With HSE, we obtain for Ba2SnPbO6 (Fm-3m) a theoretical band gap of 0.99 eV.